Calculated properties

compound & system & functional & remark & result \\
\hline
clean (111) surface of copper & reaction HfCp(NMe2)3 → Hf(C5H5)(NMe2)2* + NMe2* (HfCp(NMe2)3 = (cyclopentadienyl)tris(dimethylamido)hafnium) at a full inhibitor layer of ethanol (bound by EtOH → C2H5O* + ½ H2; 4.7 per nm²), 1.48 nm² supercell & r2SCAN+rVV10 & not checked against measurements; a surface atom is drawn up, over an unknown barrier; an unconfirmed saddle; includes a rearrangement of the surface; the inhibitors move aside, over an unknown barrier & ΔE$_{TS}$ (vs. separated reactants) 0.80 eV; activation barrier from the adsorbed state 1.38 eV; ΔE$_{TS}$, inhibited minus uninhibited surface, each at its best site 1.57 eV \\
amorphous HfO$_2$ film surface with an areal OH density of 6.7/nm² & reaction Hf(NMe2)4 → HfC8H24N4(H)* (in which the surface's O-H bond parts, with what it took from the surface in brackets; Hf(NMe2)4 = tetrakis(dimethylamido)hafnium) at a full inhibitor layer of hexamethyldisilazane (bound by SiMe3(NHSiMe3) + H* → SiC3H9* + SiC3H11N; 2.5 per nm²), 1.19 nm² supercell & HSE06-D3(BJ)//r2SCAN+rVV10 & not checked against measurements; one patch of a glass that a learned potential made & ΔE$_{TS}$ (vs. separated reactants) -0.50 eV; activation barrier from the adsorbed state 0.43 eV; ΔE$_{TS}$, inhibited minus uninhibited surface, each at its best site 1.98 eV \\
clean (0001) surface of ruthenium & reaction HfI4 → HfI3* + I* at a full inhibitor layer of aniline (bound by aniline → C6H6N* + ½ H2; 1.9 per nm²), less one molecule per cell,, 1.57 nm² supercell & rev-vdW-DF2//r2SCAN+rVV10 & not checked against measurements; other bonds change too & ΔE$_{TS}$ (vs. separated reactants) -4.56 eV; activation barrier from the adsorbed state 0.07 eV; ΔE$_{TS}$, inhibited minus uninhibited surface, each at its best site 0.38 eV; reaction energy to the adsorbed products, relative to the separated reactants -4.65 eV \\
amorphous WO3 with 4.1 OH per nm² (a model of tungsten's native oxide) & reaction Ru(tmm)(CO)3 → Ru(tmm)(CO)2* + CO (Ru(tmm)(CO)3 = tricarbonyl(trimethylenemethane)ruthenium) at a full inhibitor layer of acetic acid (bound by AcOH + OH* → C2H3O2* + H2O; 3.4 per nm²), 1.46 nm² cell & r2SCAN+rVV10 & not checked against measurements; from a constrained structure, not a true saddle; one patch of a glass that a learned potential made & ΔE$_{TS}$ (vs. separated reactants) 0.95 eV; activation barrier from the adsorbed state 1.73 eV; ΔE$_{TS}$, inhibited minus uninhibited surface, each at its best site 0.01 eV \\
otherwise H-passivated 4H-SiC(000$\bar{1}$) surface with bilayer-high steps & reaction SiH3CH3(g) → SiH2CH3* + H* (dissociative adsorption) at two neighbouring atoms of a step's edge (bare Si and bare Si), 2.62 nm² surface cell & RPBE//r2SCAN+rVV10 & r2SCAN+rVV10 missed its lab check on barriers; a barrierless path may exist; a spin crossing wasn't calculated; a structure isn't fully relaxed; its electronic state is in doubt & relative energy of the transition state (zero = separated reactants) 0.29 eV \\
non-crystalline SiO$_2$ carrying 4.1 Si-CH$_3$ moieties per nm² & etch step (*O)2Si(CH3)2 + HF(g) + H2O(g) → (*O)SiF(CH3)2 + *OH + H2O(g) (HF breaking the Si-O back bond, with H2O as the proton's relay), cleavage of the 1.65 Å bond of the Si initially coordinated by O at 1.64 and 1.65 Å and C at 1.84 and 1.85 Å, cell area 1.45 nm² & rev-vdW-DF2//r2SCAN+rVV10 & r2SCAN+rVV10 missed its lab check on barriers; may include the release of crowding strain; one patch of a glass that a learned potential made; one site of one small amorphous model & transition state energy E$_{TS}$ referenced to the free reactants 0.16 eV; reverse activation energy relative to the adsorbed products 0.99 eV \\
amorphous Si3N4 with 4.3 NH2 and 4.3 NH per nm² & reaction N-[C4H8O]* + HfCp(NMe2)3 → N-Hf(C5H5)(NMe2)2* + [C4H8O]NMe2* (HfCp(NMe2)3 = (cyclopentadienyl)tris(dimethylamido)hafnium) at a full inhibitor layer of butanal (bound by butanal → C4H8O*; 0.9 per nm²), 1.16 nm² cell & optB88-vdW//r2SCAN+rVV10 & not checked against measurements; a structure isn't fully relaxed; from a constrained structure, not a true saddle; its edge-sharing tetrahedra may be unusually reactive; one patch of a glass that a learned potential made; the slab has a lower form & ΔE$_{TS}$ (vs. separated reactants) 4.09 eV; activation barrier from the adsorbed state 5.48 eV \\
amorphous Al$_2$O$_3$ film surface with an areal OH density of 7.2/nm² & reaction [C4H10Si]H* + MoCl5 → [C4H10Si]MoCl4* + HCl at a full inhibitor layer of butylsilane (bound by SiH3(nBu) + H* → SiC4H11* + H2; 2.7 per nm²), less one molecule per cell,, 1.11 nm² supercell & rev-vdW-DF2//r2SCAN+rVV10 & not checked against measurements; one patch of a glass that a learned potential made; the slab has a lower form & ΔE$_{TS}$ (vs. separated reactants) 0.00 eV; activation barrier from the adsorbed state 1.14 eV; reaction energy to the adsorbed products, relative to the separated reactants -0.34 eV; E(separated products) − E(separated reactants) -0.06 eV \\
Cl/Si(001)-(2×1) with rebonded SB-type steps & reaction SiH2(g) + Cl* → SiH2Cl* (insertion in a surface bond) at a surface Si atom that is rebonded to a step, 4.73 nm² surface cell & HSE06-D3(BJ)//r2SCAN+rVV10 & not checked against measurements; a higher saddle may lie on the way; a structure isn't fully relaxed & relative energy of the transition state (zero = separated reactants) -0.71 eV \\
organosilicate glass (SiCOH) in porous form (methyl:Si = 2:3, cell formula Si$_{27}$C$_{18}$O$_{45}$H$_{54}$) & reaction Si-O + NH3 → Si-NH2 + H-O of one molecule with one Si-O bond, mean from a sample of 3 typical bonds & r2SCAN+rVV10 & barely checked against measurements; the glass is a bond-switching model; probably about 0.2 eV too low, to judge by coupled cluster on molecules & barrier height ΔE‡ relative to the infinitely separated molecule and glass 1.55 eV; activation barrier ΔE‡ referenced to the molecule's most stable precursor state at the bond 1.73 eV \\
a-SiBCN (8 at.% H, Si$_{28}$B$_{24}$N$_{54}$C$_8$H$_{10}$ supercell) & reaction B-N + NH3 → B-NH2 + H-N of one molecule with one B-N bond, at one 1.46 Å bond selected for its low-energy transition state, attacked B coordinated to 1 N and 2 C, leaving N to 1 B and 2 Si at 98° and 130° to that bond & PBE0-D3(BJ) on r2SCAN+rVV10 geometries & barely checked against measurements; the glass is a bond-switching model; this glass's gap and easiest reactions may be those of defects; probably about 0.2 eV too low, to judge by coupled cluster on molecules; the attacked bond doesn't fully break & barrier height ΔE‡ relative to the infinitely separated molecule and glass -0.20 eV; activation barrier ΔE‡ referenced to the molecule's most stable precursor state at the bond 1.29 eV \\
ZrO$_2$ in the amorphous state & reaction Zr-O + NH3 → Zr-NH2 + H-O of one molecule with one Zr-O bond, lowest-lying among such bonds considered & rev-vdW-DF2 on r2SCAN+rVV10 geometries & barely checked against measurements; a learned potential made the glass; probably about 0.2 eV too low, to judge by coupled cluster on molecules; the search is unsure in glasses with a metal; the molecule may have easier ways to react; the attacked bond doesn't fully break & barrier height ΔE‡ relative to the infinitely separated molecule and glass 0.37 eV \\
In$_2$O$_3$ in the amorphous state & reaction In-O + H2O → In-OH + H-O of one molecule with one In-O bond, lowest-lying among such bonds considered & r2SCAN+rVV10 & barely checked against measurements; a learned potential made the glass; probably about 0.2 eV too low, to judge by coupled cluster on molecules; the search is unsure in glasses with a metal; the molecule may have easier ways to react; the attacked bond doesn't fully break & barrier height ΔE‡ relative to the infinitely separated molecule and glass 0.05 eV \\
model Ru native oxide: disordered RuO$_2$ overlayer on Ru(0001), 3.8 OH per nm² & reaction O-H* + Ru(tmm)(CO)3 → O-Ru(CO)3(tmm·H)* (Ru(tmm)(CO)3 = tricarbonyl(trimethylenemethane)ruthenium) at a full inhibitor layer of acetic acid (bound by AcOH + OH* → C2H3O2* + H2O; 3.8 per nm²), less one molecule per cell,, 1.57 nm² supercell & rev-vdW-DF2//r2SCAN+rVV10 & not checked against measurements; its electronic state is in doubt; one patch of a glass that a learned potential made; other bonds change too; the reference layer relaxed to a lower form & ΔE$_{TS}$ (vs. separated reactants) 0.60 eV; activation barrier from the adsorbed state 1.21 eV; ΔE$_{TS}$, inhibited minus uninhibited surface, each at its best site 0.49 eV; reaction energy to the adsorbed products, relative to the separated reactants 0.05 eV \\
clean (110) surface of tungsten & reaction Hf(OiPr)4 → Hf(OiPr)3* + OiPr* (Hf(OiPr)4 = tetraisopropoxohafnium) at a full inhibitor layer of acetylacetone (enol) (bound by Hacac → C5H7O2* + ½ H2; 2.7 per nm²), less one molecule per cell,, 1.48 nm² supercell & optB88-vdW//r2SCAN+rVV10 & not checked against measurements; a higher saddle may lie on the way; from a constrained structure, not a true saddle & ΔE$_{TS}$ (vs. separated reactants) -1.23 eV; activation barrier from the adsorbed state 0.20 eV; ΔE$_{TS}$, inhibited minus uninhibited surface, each at its best site 1.83 eV \\
clean TiN(100) & reaction Ru(EtCp)(dmpd) → Ru(EtCp)* + dmpd* (Ru(EtCp)(dmpd) = (2,4-dimethylpentadienyl)(ethylcyclopentadienyl)ruthenium) at a full inhibitor layer of butylphosphonic acid (bound by BuPO3H2 → PC4H10O3* + ½ H2; 5.6 per nm²), less one molecule per cell,, 1.78 nm² supercell & rev-vdW-DF2//r2SCAN+rVV10 & not checked against measurements; a surface atom is drawn up, over an unknown barrier; from a constrained structure, not a true saddle; its electronic state is in doubt & ΔE$_{TS}$ (vs. separated reactants) 7.72 eV; activation barrier from the adsorbed state 8.32 eV; ΔE$_{TS}$, inhibited minus uninhibited surface, each at its best site 7.35 eV \\
organosilicate glass (SiCOH) with 25% of its bridges as Si-CH$_2$-Si (Si$_{32}$C$_{16}$O$_{48}$H$_{32}$ model) & reaction Si-C + HCl → Si-Cl + H-C of one molecule with one Si-C bond, scission of one 1.87 Å bond chosen for its low-lying transition state, with 2 O and 2 C around the attacked silicon and 2 H and 2 Si around the leaving carbon, whose other bonds lie 108°, 108° and 120° from it & r2SCAN on r2SCAN+rVV10 geometries & barely checked against measurements; the glass is a bond-switching model; probably about 0.2 eV too low, to judge by coupled cluster on molecules & barrier height ΔE‡ relative to the infinitely separated molecule and glass 1.32 eV; activation barrier ΔE‡ referenced to the molecule's most stable precursor state at the bond 1.41 eV \\
clean (110) surface of molybdenum & reaction [C5H14NSi]* + SiH2(NEt2)2 → NEt2* + [C5H14NSi]SiH2(NEt2)* (SiH2(NEt2)2 = bis(diethylamino)silane) at a full inhibitor layer of (dimethylamino)trimethylsilane (bound by SiMe3(NMe2) → SiC5H14N* + ½ H2; 2.0 per nm²), 1.54 nm² supercell & optB88-vdW//r2SCAN+rVV10 & not checked against measurements; from a constrained structure, not a true saddle & ΔE$_{TS}$ (vs. separated reactants) 2.67 eV; activation barrier from the adsorbed state 3.46 eV \\
clean silicon (001) surface with a 2×1 reconstruction & reaction H2O(g) → OH* + H* (dissociative adsorption) at neighbouring atoms of two dimers in one row (bare Ge and bare Ge), 2.36 nm² surface cell & RPBE//r2SCAN+rVV10 & r2SCAN+rVV10 missed its lab check on barriers; a state with two lone dangling bonds may have a lower, spin-polarized form & relative energy of the transition state (zero = separated reactants) 0.64 eV; reverse activation energy 1.03 eV \\
methyl-terminated OSG (SiCOH) with Me/Si = 1.0 (Si$_{22}$C$_{22}$O$_{33}$H$_{66}$ cell) & reaction Si-O + H2 → Si-H + H-O of one molecule with one Si-O bond, mean from a sample of 3 typical bonds & r2SCAN on r2SCAN+rVV10 geometries & barely checked against measurements; the glass is a bond-switching model; probably about 0.2 eV too low, to judge by coupled cluster on molecules & barrier height ΔE‡ relative to the infinitely separated molecule and glass 2.77 eV; activation barrier ΔE‡ referenced to the molecule's most stable precursor state at the bond 2.63 eV \\
a-SiOCN (11 at.% H, Si$_{40}$O$_{40}$N$_{18}$C$_{10}$H$_{14}$ supercell) & reaction Si-C + H2 → Si-H + H-C of one molecule with one Si-C bond, mean from a sample of 3 typical bonds & r2SCAN+rVV10 & barely checked against measurements; the glass is a bond-switching model; probably about 0.2 eV too low, to judge by coupled cluster on molecules & barrier height ΔE‡ relative to the infinitely separated molecule and glass 3.04 eV; activation barrier ΔE‡ referenced to the molecule's most stable precursor state at the bond 2.53 eV \\